Simulation summary

We ran r2SCAN+rVV10 on α-P4S3I2 and found that its density is 3.02 g/cm³, its energy above the lowest-energy combination of other phases is -9 meV per atom and its cohesive energy of the solid is 3.08 eV per atom. We ran r2SCAN meta-GGA on Au4Bi2O5 (010) [Pnna, orthorhombic] (remark: may be polar) and found that its surface energy per unit area is 0.6 J/m2. We ran HSE06 hybrid DFT on Cd4ZnSe5 [I-4] and found that its net magnetic moment μ is 0.0 Bohr magnetons per atom. When interstitial Co in Pb3SnTe4 [P4/mmm] is calculated with r2SCAN+rVV10, the Co–host binding energy for a single guest atom is -1.68 eV, the volume change on inserting one Co atom is 17.8 Å³ and the total magnetic moment of the cell with one extra Co atom relative to the pristine cell is 1 μB. When the (21-31) surface of La3MoO6 [R-3] is calculated with r2SCAN+U, the IP is 3.6 eV. We ran r2SCAN meta-GGA on WScB4 [Immm, orthorhombic] and found that its net magnetic moment μ is 0.0 Bohr magnetons per atom. When Hg5TeS4 [I-4m2] is calculated with r2SCAN+rVV10, the density is 7.66 g/cm³, the energy above the lowest-energy combination of other phases is 51 meV per atom, the cohesive energy of the solid is 2.03 eV per atom and the electronic DOS g(EF) is 0.01 per eV per atom. When KSi3As3 [Pbam, orthorhombic] is calculated with r2SCAN meta-GGA, the heat of formation is -0.3 eV per atom. We ran r2SCAN+rVV10 on C6H18B10O2 [P-1] and found that its density is 1.26 g/cm³, its energy above the lowest-energy combination of other phases is 174 meV per atom and its cohesive energy of the solid is 4.63 eV per atom. We ran r2SCAN meta-GGA on ScZr5N4 [C2/m] and found that its K0 is 179 GPa. When Rb4Au6Se3S2 [P-62c] is calculated with r2SCAN+rVV10, the K0 is 21 GPa. We ran r2SCAN meta-GGA on AlBa2Ge2 [Ibam, orthorhombic] and found that its heat of formation is -0.6 eV per atom. We ran HSE06 hybrid DFT on Na4SiSe4 [Pnma, orthorhombic] and found that its theoretical minimum direct band gap is 3.24 eV and its theoretical E_gap with SO coupling is 3.23 eV. We ran r2SCAN meta-GGA on the (110) surface of Mg3V2O8 [Cmce] and found that its ΔE_H* (anion site) is 0.08 eV. When Ba2PdGe3 [Fmmm] is calculated with DFT (PBEsol), the K0 is 55 GPa. We ran r2SCAN+rVV10 on the (111) surface of YRhO3 [Pnma] (remark: may be polar) and found that its surface energy per unit area is 2.3 J/m2.